At the DFT (r2SCAN) level, Fe3ZnAl2 (C2/m) shows a maximum on-site magnetic moment of 2.64 Bohr magnetons, a magnetization of 0.00 T, an abs(P(E_F)) of 0.0 % and an energy change from FM to the most stable non-FM ordering of -91 meV per magnetic atom.
At the AMSET (r2SCAN's bands fitted to HSE06's, with spin-orbit coupling) level, BaMgCdAs2 (P3m1) (temperature: 300, bands: hse06, carriers: electrons, doping: 19) shows an n-type Seebeck coefficient S (10¹⁹ cm⁻³, 300 K, AMSET) of -78 μV/K, an AMSET power factor at room temperature and optimal electron doping of 5.9 μW/(cm K²) and a ZT at optimal n-type doping (T = 300 K, assumed κ_L) of 0.15.
According to DFT (r2SCAN), ScNiSi3 (Cmmm) has an E_form of -0.64 eV per atom.
At the DFT (r2SCAN) level, Y2InAl3 (P63/mmc) shows a spectral width of the hyperbolic region of 0.00 eV, a C*_ab of 2, a CIELAB lightness of 79, a redness (a*) of -1, a CIE b* of 1 and a minimum principal-axis plasma energy ħω_p,min of 3.57 eV.